First-principles data

1. CoMoTeO6 [No. 18]: derived from the RPA on the spins' coupling (on r²SCAN+U's orbitals) E_FM − E_AFM for the lowest antiparallel configuration (RPA) 10 meV per magnetic atom
2. Sr3Co2O5Br2 [No. 5]: derived from the RPA on the spins' coupling (on r²SCAN+U's orbitals) E_FM − E_AFM for the lowest antiparallel configuration (RPA) 156 meV per magnetic atom
3. SrLaFeReO6 [No. 123]: derived from the RPA on the spins' coupling (on r²SCAN+U's orbitals) E_FM − E_AFM for the lowest antiparallel configuration (RPA) 379 meV per magnetic atom
4. CuCrF8 [No. 2]: derived from the RPA on the spins' coupling (on r²SCAN+U's orbitals) E_FM − E_AFM for the lowest antiparallel configuration (RPA) 52 meV per magnetic atom